Simulation summary

La3Pt2Cu4, slab model of the (001) surface, about 8 Å thick ({10-11} on the underlying hexagonal axes)
functional: PBEsol
workfunction: 3.26 eV

tetragonal ZrGaAl2 [P4/mmm, no. 123], Hf atom occupying a Zr lattice site, 1 in 8
functional: rSCAN
electronic density of states near the Fermi level (within about 0.4 eV): 0.418 states/eV per atom

monoclinic KNaTl2O2 [Cm, no. 8], Pb atom occupying a Tl lattice site (site 1 of 2), 1 in 12
functional: WC
remark: doubtful: it includes the strain energy of another functional's geometry
ΔE_sub: 0.37 eV

InAl2N3 [Cc], (010) surface, 9.7 Å film
functional: r²SCAN
VBM depth below vacuum: 5.31 eV